{"formula": "CaAgInF6", "sg": "P4_2nm, #102", "xc": "r2SCAN", "ordinary refractive index": 1.503, "refractive index for light polarized along the c axis": 1.532}